First-principles data

With PBEsol, we obtain for CaRhSi3 [I4mm] (on the lattice of CaRhGe3) a resistivity from phonons at 300 K (in the basal plane) of 42.31 μΩ cm, a resistivity from phonons at 300 K (along c) of 33.45 μΩ cm, an electron-phonon coupling constant λ of 0.651 and an electrons' mean free path at 300 K of 4.802 nm.
Calculations on Ni2CuGa [P4/mmm] with r²SCAN yield a volume of 11 Å³/atom.